crystal & symmetry & functional & result \\
\hline
ordered Hg$_{0.25}$Zn$_{0.75}$O & Pmn2$_{1}$ & r2SCAN & mean force-constant self-term for Hg 105 N/m; mean force-constant self-term for Zn 167 N/m; mean force-constant self-term for O 177 N/m \\
ScCoSi & Pnma & r2SCAN & mean force-constant self-term for Sc 143 N/m; mean force-constant self-term for Co 160 N/m; mean force-constant self-term for Si 186 N/m \\
L12 ZrIr$_{3}$ & - & r2SCAN & mean force-constant self-term for Zr 214 N/m; mean force-constant self-term for Ir 218 N/m \\
SnP2O7 & P21/c & r2SCAN & mean force-constant self-term for Sn 465 N/m; mean force-constant self-term for P 1040 N/m; mean force-constant self-term for O 388 N/m \\
2H-LiNbS2 & P63/mmc & r2SCAN & mean force-constant self-term for Li 34 N/m; mean force-constant self-term for Nb 323 N/m; mean force-constant self-term for S 178 N/m \\
3R-AgInO$_{2}$ & - & r2SCAN & mean force-constant self-term for Ag 126 N/m; mean force-constant self-term for In 267 N/m; mean force-constant self-term for O 190 N/m \\
Cs3Nb2Cl9 & P63/mmc & r²SCAN+rVV10 & mean force-constant self-term for Cs 28 N/m; mean force-constant self-term for Nb 281 N/m; mean force-constant self-term for Cl 76 N/m \\
PdSiSeS$_{2}$ & C2/m & r²SCAN+rVV10 & mean force-constant self-term for Pd 191 N/m; mean force-constant self-term for Si 272 N/m; mean force-constant self-term for Se 173 N/m; mean force-constant self-term for S 172 N/m \\
Sr4BiO7 & P21 & r2SCAN & mean force-constant self-term for Sr 114 N/m; mean force-constant self-term for Bi 482 N/m; mean force-constant self-term for O 125 N/m \\
Fe2SeS & P4mm & r²SCAN+rVV10 & mean force-constant self-term for Fe 151 N/m; mean force-constant self-term for Se 138 N/m; mean force-constant self-term for S 143 N/m \\
Cu$_{2}$CoCrO$_{4}$ & P$\bar{3}$m1 & r²SCAN+U & mean force-constant self-term for Cu 174 N/m; mean force-constant self-term for Co 474 N/m; mean force-constant self-term for Cr 400 N/m; mean force-constant self-term for O 290 N/m \\
CmTeCl & P4/nmm & r²SCAN+rVV10 & mean self-force constant of the Cm atoms 92 N/m; mean force-constant self-term for Te 86 N/m; mean force-constant self-term for Cl 84 N/m \\
Ca$_{2}$SnTe$_{3}$ & Immm & r²SCAN+rVV10 & mean force-constant self-term for Ca 61 N/m; mean force-constant self-term for Sn 43 N/m; mean force-constant self-term for Te 65 N/m \\
NdSeF & P4/nmm & r2SCAN & mean force-constant self-term for Nd 141 N/m; mean force-constant self-term for Se 111 N/m; mean force-constant self-term for F 73 N/m \\
ZnNi$_{4}$O$_{5}$ & Immm & r²SCAN+U & mean force-constant self-term for Zn 146 N/m; mean force-constant self-term for Ni 202 N/m; mean force-constant self-term for O 165 N/m \\
MgZr$_{4}$O$_{9}$ & C2/m & r2SCAN & mean force-constant self-term for Mg 182 N/m; mean force-constant self-term for Zr 359 N/m; mean force-constant self-term for O 216 N/m \\
α-Hg$_{2}$MoO$_{4}$ & - & r²SCAN+rVV10 & mean force-constant self-term for Hg 130 N/m; mean force-constant self-term for Mo 730 N/m; mean force-constant self-term for O 226 N/m \\
perovskite ZnGeO$_{3}$ & Pnma & r2SCAN & mean force-constant self-term for Zn 151 N/m; mean force-constant self-term for Ge 392 N/m; mean force-constant self-term for O 242 N/m \\
Li$_{3}$LaAs$_{2}$ & P$\bar{3}$m1 & r2SCAN & mean force-constant self-term for Li 44 N/m; mean force-constant self-term for La 105 N/m; mean force-constant self-term for As 90 N/m \\
Cu$_{3}$VSeS$_{3}$ & R3m & r2SCAN & mean force-constant self-term for Cu 95 N/m; mean force-constant self-term for V 354 N/m; mean force-constant self-term for Se 154 N/m; mean force-constant self-term for S 172 N/m \\
CaTe2O5 & Pbcn & r2SCAN & mean force-constant self-term for Ca 148 N/m; mean force-constant self-term for Te 479 N/m; mean force-constant self-term for O 205 N/m \\
Gd$_{3}$AlO & Pm$\bar{3}$m & r2SCAN & mean force-constant self-term for Gd 116 N/m; mean force-constant self-term for Al 60 N/m; mean force-constant self-term for O 133 N/m \\
Na$_{2}$Cu$_{2}$Si$_{4}$O$_{11}$ & P$\bar{1}$ & r2SCAN & mean force-constant self-term for Na 55 N/m; mean force-constant self-term for Cu 230 N/m; mean force-constant self-term for Si 750 N/m; mean force-constant self-term for O 344 N/m \\
half-Heusler HfPdSn & F-43m & r2SCAN & mean force-constant self-term for Hf 167 N/m; mean force-constant self-term for Pd 167 N/m; mean force-constant self-term for Sn 158 N/m \\